DFT results

Task: estimate the r2SCAN result for Pt2Ge5 in C2/c.
Answer: elastic constant C11 228 GPa, elastic constant C12 57.4 GPa, elastic constant C13 90.1 GPa, elastic constant C22 265 GPa, elastic constant C23 64.5 GPa and elastic constant C33 196 GPa